Computed values

Compound  Case  Method  Smallest Cl-Si-O angle [degrees]  Largest Cl-Si-O angle [degrees]  O-Si-O angle [degrees]
gaseous SiCl3(acac)⁻  doublet, anion of: (acetylacetonato)trichlorosilane  ωB97X-D3(BJ)  87  176  96